DFT results

HSEsol run on CoGe2 (I4/mcm, No. 140), (101) facet, t_film = 3.8 Å finished: density of states within about 0.2 eV of the Fermi level = 0.480 states/eV per atom
r2SCAN meta-GGA run on Ca5AuZn4 (P4/mmm, No. 123) finished: lattice constant a = 3.629 Å, lattice constant c = 18.41 Å